Calculated properties

Sc3Co4Zn (R-3m, No. 166) by MS1 (remark: doubtful: it includes the strain energy of another functional's geometry) → formation energy -0.3 eV per atom
UO2Br (Cmcm, No. 63) by HSE06+D3(BJ) → net magnetic moment 0.2 μB per atom
Co2B (I4/mcm, No. 140), +2.4% biaxial strain in the (001) plane by DFT (LDA) → net magnetic moment 0.5 μB per atom [experimental value: unstrained Co2B (I4/mcm): saturation moment per atom = 0.507 μB (printed per 3d atom)]
GeH3Cl (Cmc21, No. 36), at 1 GPa by r²SCAN+D3(BJ) → mean electron effective mass 0.52 electron masses
Cs2H2SSe (P-1, No. 2) by DFT-r2SCAN → mean electron effective mass 0.40 electron masses
Ag3AsSe4 (P-43m, No. 215) by DFT-PBEsol → volume 25 Å³ per atom
Lu3ScGe4 (Cm, No. 8), -1% biaxial strain in the (010) plane by DFT-r2SCAN → volume 20 Å³ per atom
ordered W1.5Mo0.5TaAl (Pm, No. 6) by RPA@r²SCAN → formation energy -0.1 eV per atom
Na9AsTe3 (Pm-3m, No. 221) by DFT-r2SCAN → Poisson's ratio (Hill average) 0.234, longitudinal speed of sound in a polycrystal 3.737 km/s, transverse speed of sound in a polycrystal 2.201 km/s, elastic Debye temperature 235.7 K
NbNi2 (P63/mmc, No. 194), -2% biaxial strain in the (0001) plane by DFT-PBEsol → volume 12 Å³ per atom
SbB4P5 (R3m, No. 160) by DFT-r2SCAN → formation energy -0.2 eV per atom
CaIn2SiO6 (Cc, No. 9) by DFT-PBEsol (remark: doubtful) → hole mass (harmonic mean over directions) 2.468 m_e
Cs4BiPO5 (Cm, No. 8) by DFT-r2SCAN → median energy of the optical transitions 7.489 eV
orthorhombic tridymite (SiO2) (C2221, No. 20), -2% uniaxial strain along [100] by MS-B86bl → mean electron effective mass 0.56 electron masses [experimental value: SiO2 (amorphous): electron mass = 0.5 m_e (film, tunnelling effective mass, thermally grown thin oxide, Fowler-Nordheim tunnelling)]
ordered Cd0.75Mg0.25S0.5Se0.5 (Cmmm, No. 65), -0.5% uniaxial strain along [010] by SOGGA11 → energy relative to the unstrained cell 0.323 meV/atom, uniaxial stress, positive in tension -0.662 GPa
V5CoSi2 (P-4m2) by DFT-HSE06 → density of states within about 0.2 eV of the Fermi level 0.495 states/eV per atom, shear modulus (Hill average) 129.0 GPa, Young's modulus (Hill average) 325.7 GPa, elastic constant C11 388.1 GPa, elastic constant C12 158.9 GPa, elastic constant C13 118.6 GPa